When SrMgAuSn2 in I-4m2 is calculated with r²SCAN, the avg. Bader vol. (Sr) is 21.0 Å^3, the avg. Bader vol. (Mg) is 7.2 Å^3, the avg. Bader vol. (Au) is 31.4 Å^3 and the avg. Bader vol. (Sn) is 35.3 Å^3.
We ran r2SCAN+rVV10 on Cs$_2$CaCl$_4$ in I4/mmm and found that its E(VB) − E(VB−1) is 0.00 eV.